Computed values

TiTa3Nb2Ge3 (space group R3); optB88-vdW (remark: doubtful: it includes the strain energy of another functional's geometry); TiNb5Ge3–TiTa5Ge3 mixing energy (R3 endmembers as reference): 2.562 meV/atom